Formula  Symmetry  Method  Mean atomic volume [Å³ per atom]
SrSc4Si4  Pmmn  r²SCAN  21.6
Rh5VTe2S2  P4mm  r2SCAN+rVV10  17.2
Ga2Ti4N3  R-3m  r²SCAN  12.0
Hf2Ni3Ge4  Cmce  r²SCAN  14.4
Sr2MgTeO6  C2/m  r²SCAN  12.4
TmNiBN  P4/nmm  r²SCAN  10.9
Li4CaCdO4  P2/m  r²SCAN  10.2
MgZrSi  P4/nmm  r2SCAN+rVV10  18.4